Simulation summary

ScMnRh6 (Pmmm, no. 47), neutral O at an interstitial site (O_i), 32-atom cell by DFT-HSE06 → net μ_spin per cell 0.001 μ_B, largest on-site spin moment 4.221 μ_B